α-cristobalite SiO2(101) with a single-silanol density of 4.9 nm⁻², band of the O-H stretch of OH bonded to Hf (the higher in wavenumber of 2 such; one mode per cell) at the reacting site after the step Hf-O-H* + SiMe3(NMe2) → Hf-O-SiMe3* + HNMe2 (earlier: HfCl4 binds at O-H and loses Cl as HCl, then H2O replaces the grafted group's Cl with OH, releasing HCl (three times)), 1.6 nm² surface cell; PBEsol (remark: such values missed their lab check in r2SCAN+rVV10; another conformer than in r2SCAN+rVV10; the product may have lower forms); harmonic wavenumber: 3749 cm-1
amorphous In-Zn oxide (In:Zn = 5:1), O atom (bonded to 4 In; 3.84 Å from the defect) at interstitial H (charge -1; as H on metal; nearest metals In at 1.8 Å, In at 1.9 Å, In at 2.1 Å, Zn at 3.1 Å and In at 3.4 Å); r2SCAN (remark: not checked against measurements; a learned potential made the glass; the structure isn't a minimum in HSE06; usually not the lowest form at this charge; without the cell's charged background, about 0.2 eV higher per unit of positive charge; with the core hole its sign may differ); initial-state O 1s binding-energy shift (relative to its element's mean in the defect-free film): -0.30 eV; initial-state O 1s binding-energy shift (relative to the same atom without the defect): -0.05 eV
a-InZnO (In:Zn = 1:3), hydroxyl's O at interstitial H (charge +1); LAK with a full core hole on r2SCAN geometries (remark: such values missed their lab check; a learned potential made the glass; some sites include a lasting rearrangement of the glass); onset of the O K-edge absorption (where the cross-section reaches 0.25 Mb, with 1 eV broadening, calibrated to ZnO's measured peak, mean over the 8 sites where it's bonded to 1 In and 2 Zn): 533.44 eV; onset of the O K-edge absorption (where the cross-section reaches 0.25 Mb, with 1 eV broadening, calibrated to ZnO's measured peak, mean over the 12 sites where it's bonded to 3 Zn): 533.60 eV; centroid of the O K-edge absorption (over 528 to 548 eV, with 1 eV broadening, calibrated to ZnO's measured peak, mean over 31 sites): 539.43 eV; centroid of the O K-edge absorption (over 528 to 548 eV, with 1 eV broadening, calibrated to ZnO's measured peak, lowest of 31 sites): 538.81 eV; centroid of the O K-edge absorption (over 528 to 548 eV, with 1 eV broadening, calibrated to ZnO's measured peak, highest of 31 sites): 540.07 eV; scatter (1σ) of the centroid of the O K-edge absorption (over 31 sites): 0.26 eV
zincite (ZnO), Sn_Zn-N_O, minimum-energy configuration at every charge state; DD-r2SCAN (remark: not checked against measurements); relaxation volume (charge +1, Fermi level at the valence band top): 9.1 Å³; relaxation volume (charge +1, Fermi level at the conduction band bottom): 11.6 Å³; slope of the formation energy with tensile biaxial strain in the (001) plane (charge +1, Fermi level at the valence band top): -112 meV/%; slope of the formation energy with tensile strain under uniaxial stress along [100] (charge +1, Fermi level at the valence band top, minimum over orientations): -31 meV/%; slope of the formation energy with tensile strain under uniaxial stress along [100] (charge +1, Fermi level at the valence band top, maximum over orientations): -29 meV/%
atomic H on RhSi(011) (MnP prototype, axes b < a < c, Si-terminated) precovered with 8.2 I per square nanometre, supercell area of 1.58 nm²; r2SCAN+rVV10//rev-vdW-DF2 (remark: the same calculation in rev-vdW-DF2 missed its lab check on clean surfaces); formation energy (against H2(g)): -0.30 eV; change in adsorption energy from the clean surface (positive if weaker): 0.07 eV
a-InGaO (In:Ga = 3:1), O atom (neighbours Ga at 1.85 Å (which has 4 O), In at 2.10 Å (5 O), In at 2.19 Å (5 O), In at 2.64 Å (6 O)), non-defective cell, melt-quench realization 6, spectrum broadened by 1 eV, photon energies calibrated using the experimental ZnO peak; r2SCAN with a full core hole (remark: not checked against measurements; a learned potential made the glass); peak cross-section of the O K-edge absorption (1st of 3 peaks): 0.96 Mb; peak cross-section of the O K-edge absorption (2nd of 3 peaks): 0.88 Mb; peak cross-section of the O K-edge absorption (3rd of 3 peaks): 0.39 Mb
Hf1 O4 Zr1 (Pc, No. 7), Ti_Hf-La_Zr, polar orthorhombic phase, Hf and Zr in alternate (001) planes, charge 0, spin 1/2, about C1 symmetry, nucleus: Ti with 7 O at 1.82 to 2.59 Å, part of the defect, 2.59 Å from the atom with the most spin; HSE06 (remark: not checked against measurements; a lower, rearranged state exists); quadrupole coupling eQVzz/h of ⁴⁷Ti: -23.9 MHz; field-gradient asymmetry η: 0.68
α-Al2O3 (0001) (hydroxylated, bridging OH: 15.3 nm⁻²), C atom (in a molecule with no bond to the surface; bonded to 3 H and C) of intact adsorbed EtCOOH, surface concentration Γ = 0.73 nm⁻²; r2SCAN+rVV10; bond length C-H: 1.09 Å; bond length C-C: 1.52 Å; height above the adsorbate-free surface's top heavy atom: 5.3 Å